niobium (Nb), niobium-vacancy-assisted migration of niobium-site platinum, path: the lowest for long-range travel by DFT-r2SCAN (remark: an unconfirmed saddle; the same calculation in PBEsol missed its lab check) -> migration volume (positive if pressure raises the barrier) 0.7 Å³, slope of the migration barrier with tensile biaxial strain in the (110) plane (minimum over orientations) -66 meV/%, slope of the migration barrier with tensile biaxial strain in the (110) plane (maximum over orientations) 59 meV/%, slope of the migration barrier with tensile strain under uniaxial stress along [100] -2 meV/%
T-phase (P42/nmc) HfO2 (110) film with 6 layers of metal ions and vacuum on both sides, indexed in a 3.6 × 3.6 × 5.2 Å basis, double-sided H2O adsorption, 2 per side per 26 Å² cell by r2SCAN+rVV10 (remark: not checked against measurements; it may have no barrier to the lower form; sensitive to the arrangement of H; only metastable) -> magnitude of the difference between its faces' vacuum levels 0.00 eV
gallium nitride (GaN), phosphorus–fluorine defect pair (P_{N}–F_{N}), charge 0, atom: Ga with 2 N at 1.98 to 1.99 Å, 1 P at 2.28 Å, 1 Ga at 2.51 Å and 1 F at 2.56 Å, 2.3 Å from the defect by r2SCAN ΔSCF (remark: such values missed their lab check, which had only other elements) -> core-level Ga 2p binding-energy shift (relative to the perfect crystal) -0.65 eV, initial-state part of the Ga 2p shift (relative to the perfect crystal) -0.15 eV, final-state (screening) part of the Ga 2p shift (relative to the perfect crystal) -0.50 eV
a free-standing (001) film of 6 cation layers cut from antipolar orthorhombic (Pbca) ZrO2, indexed on a 10.1 × 5.3 × 5.1 Å cell, with 5 H2O taken up on each face per 53 Å² cell by one-shot HSE06 on r2SCAN+rVV10 orbitals and geometries (remark: not checked against measurements) -> energy relative to the bulk monoclinic (P21/c) phase and free H2O at 0 K -11.7 meV per cation, energy of the crystal that it was cut from relative to the bulk monoclinic (P21/c) phase 54.5 meV per cation
lanthanum-doped wurtzite Al0.67Sc0.33N (16.7% of cation sites), (0001)-oriented film at -3% biaxial strain, single Al24Sc16La8N48 special quasirandom structure by r2SCAN+rVV10 (remark: not checked against measurements) -> lattice constant a 3.314 Å, lattice constant c 5.346 Å
an isolated pair of neutral Zn and Te atoms, lowest electronic state found, spin-unrestricted by scalar-relativistic Hartree-Fock (remark: unlike r2SCAN's) -> net number of unpaired spins (0.4 Å apart) 2, net number of unpaired spins (0.45 Å apart) 2, net number of unpaired spins (2.2 Å apart) 2, net number of unpaired spins (2.4 Å apart) 2
CH3I adsorbed on Mo(110) by rev-vdW-DF2 (remark: this method missed its lab check on binding energies) -> harmonic free energy of adsorption at 10 Pa (200 °C) -0.18 eV, harmonic free energy of adsorption at 10 Pa (300 °C) 0.05 eV, harmonic free energy of adsorption at 10 Pa (400 °C) 0.27 eV
reaction Rh(Me-amd)(CO)2* + H* → Rh(CO)2* + HMe-amd* on Si-terminated MnP-type RhSi(011) (axes b < a < c), HMe-amd: N,N'-dimethylacetamidine, Me-amd: N,N'-dimethylacetamidinate by optB88-vdW//rev-vdW-DF2 (remark: this method puts whole depositions too far uphill) -> reaction energy (each species adsorbed separately) -0.51 eV
B at the Σ5 (210)[001] symmetric tilt grain boundary in fcc Ir, solute in interstitial positions, 1.21 per nm² of boundary area by r2SCAN + Landauer transport (remark: this method missed its lab check on pure metals' clean boundaries; may not be converged) -> specific resistance added to the clean boundary's 0 fΩ m², specific resistance 0.456 fΩ m², mean electron reflection probability 48.4 %, Landauer conductance per area 1.060 ×10¹⁵ S/m²
a-SiO2 at a surface coverage of 4.1 OH/nm², reaction O-H* + SiH3Me → O-SiH2Me* + H2 (first ligand exchange), simulation cell of area 1.45 nm² by r2SCAN+rVV10 (remark: not checked against measurements; one patch of a glass that a learned potential made) -> adsorption energy before reaction (negative if bound) -0.49 eV, reaction energy (from the separated reactants to the separated products) -1.09 eV, reaction energy (from the separated reactants to the separated products, at the best site found) -1.19 eV, reaction energy (from the separated reactants to the adsorbed products, before desorption) -1.13 eV, desorption energy of the gaseous product 0.04 eV
chlorinated α-Al2O3(0001), with 5.1 terminal Cl and 5.1 bridging OH per nm², surface Al atom (bonded to 6 O; 3.6 Å below the surface's top heavy atom; one of 14 alike) by HSE06 ΔSCF on r2SCAN+rVV10 geometries (remark: its lab check passed, but had no case like this; its calibration, in a metal, may not carry over) -> core-level Al 2p3/2 binding energy (from the vacuum level, calibrated to one measured line) 81.03 eV
planar-constrained hexagonal h-GaN with 16.7% of the cations replaced by Lu, wz (0001) in-plane lattice, ε∥ = -1%, 1 SQS, Ga40Lu8N48 by HSE06 on r2SCAN+rVV10 geometries (remark: this method missed its lab check) -> calculated band gap (counting any defect levels) 3.05 eV